Computed values

We ran GGA-PBEsol on TiTa2Si2C5 (P3m1) and found that its formation energy is -0.06 eV/atom.

When NaInH4 (#63) is calculated with HSE (remark: doubtful: it includes the strain energy of another functional's geometry), the formation energy is 0.00 eV/atom.

We ran SevenNet-l3i5 (machine-learned potential) on SrCaZnN2 (#107) and found that its formation energy is -0.64 eV/atom.

We ran PET-MAD-S 1.6 (machine-learned potential) on TaPdGe (#186) and found that its formation energy is -0.24 eV/atom.